Simulation summary

* TaVO4 (I41md), (110) surface, ending in 2 O over TaV: r2SCAN+U filled surface states above valence top 0.24 eV, tensile surface stress averaged over directions 0.7 N/m
* Ca₅CoO₆ (C2/m), (111) surface, outermost layer Ca₂O₂, subsurface CaCoO₂: r2SCAN+U filled surface states above valence top 0.51 eV, tensile surface stress averaged over directions 0.9 N/m
* ScCrS₃ (R3̄), (0001) surface, outermost layer Sc, subsurface 3 S: r²SCAN filled surface states above valence top 0.47 eV, tensile surface stress averaged over directions 1.3 N/m
* AgZnPS₄ (Pna2₁), (110) surface, outermost layer S, subsurface AgS: r²SCAN filled surface states above valence top 0.54 eV, empty surface states below conduction bottom 0.17 eV, tensile surface stress averaged over directions -0.1 N/m
* C8H4ClN2OTl (P21/c), (012) surface, ending in H over 2 H (out of TlH2), Tl (out of TlH2) and C: r2SCAN+rVV10 filled surface states above valence top 0.17 eV, empty surface states below conduction bottom 0.31 eV, tensile surface stress averaged over directions 0.0 N/m
* chalcocyanite (cupric sulfate), (110) surface, outermost layer O, subsurface 2 O: r²SCAN filled surface states above valence top 0.11 eV, empty surface states below conduction bottom 0.42 eV, tensile surface stress averaged over directions 0.9 N/m
* BaCrO4 (Pnma), (100) surface, ending in BaO over O: r²SCAN filled surface states above valence top 0.27 eV, empty surface states below conduction bottom 0.16 eV, tensile surface stress averaged over directions 0.1 N/m
* zinc orthosilicate-III (Pnma), (011) surface, outermost layer O, subsurface Zn, O and ZnO: r²SCAN filled surface states above valence top 0.24 eV, tensile surface stress averaged over directions -0.6 N/m